Simulation summary

A surface O atom (bonded to 4 La; 3.4 Å below the adsorbate-free surface's top heavy atom) beside reacted ClF3 (split into ClF2 (on La) and F (on La)) on hydroxylated hexagonal La₂O₃(0001) (10.0 OH/nm²) (surface concentration Γ = 0.83 nm⁻²) was studied in PBEsol ΔSCF on r²SCAN+rVV10 geometries (remark: its lab check passed, but had no case like this; one of several forms of this termination; the surface is metastable, as it has a lower form; the substrate's O line converged slowly; other products may be lower; a little less sure, as it converged slowly), where its core-level O 1s binding-energy shift (relative to the substrate's own line) equals -0.30 eV.

Within r²SCAN ΔSCF, a defect pair of Ca substituting for Zr and Ta substituting for Zr in monoclinic zirconium oxide (charge -1, atom: O with 1 Ta at 1.86 Å, 1 Zr at 2.16 Å and 1 Ca at 2.26 Å, 1.9 Å from the defect) (remark: such values missed their lab check) is found to have a core-level O 1s binding-energy shift (relative to the same site in the perfect crystal) of 0.09 eV, a core-level O 1s binding-energy shift (relative to the mean over O's sites in the perfect crystal) of -0.14 eV, an initial-state part of the O 1s shift (relative to the same site in the perfect crystal) of 0.10 eV and a final-state (screening) part of the O 1s shift (relative to the same site in the perfect crystal) of -0.01 eV.